F/Si(100) at a coverage of 5.1 nm⁻² (substrate initially bare with p(2×2) buckled dimers), recoil ejection of F from the surface, 1.18 nm² slab at 0 K, outermost F with 1 bond to substrate Si, launched at 6.887 eV along the outward normal, single run
functional: r2SCAN molecular dynamics
kinetic energy of the F along the normal (at 6.74 fs): 5.22 eV
kinetic energy of the F along the normal (at 14.88 fs): 3.26 eV
kinetic energy of the F along the normal (at 25.3 fs): 1.89 eV
kinetic energy of the F along the normal (at 36.26 fs): 1.25 eV
kinetic energy of the F along the normal (at 52.2 fs): 0.87 eV